With HSE06, we obtain for the (100) surface of LaMgSn [P4/nmm, No. 129] (9.2 Å thin film) an E_vac − E_F of 3.4 eV.